Simulation summary

1. rhombohedral Te₃As₄ (R3̄m, no. 166), +1.5% [0001] uniaxial strain: r2SCAN+D3(BJ) lattice parameter a 3.956 Å, c lattice constant 80.67 Å, density 6.221 g/cm³, mean nearest-neighbor separation 2.763 Å, smallest first-neighbour distance of arsenic 2.591 Å, longest As bond length in the first coordination shell 2.962 Å
2. rhombohedral La₂Te₂S (R3̄m, no. 166): r2SCAN+rVV10 calculated bandgap energy 1.35 eV